Computed values

1. AuAg2 (P-62m), Cu substituting for Au (site 1 of 2), 1 in 9: DFT (r2SCAN) electronic DOS in a window of about ±0.4 eV centered on the Fermi energy 0.259 states/eV per atom
2. Sb3Sc4Te (Cmmm, #65), indium atom occupying a scandium lattice site (next to 5 Sb and 1 Te), substitution level 1/16: DFT (r2SCAN) energy of substitution 2.84 eV